ScMnFeCoC (Pmmm) by HSE06 (remark: doubtful: it includes the strain energy of another functional's geometry) => enthalpy of mixing ΔH_mix from the P4/mmm end members ScMnCo2C and ScMnFe2C 50.68 meV per atom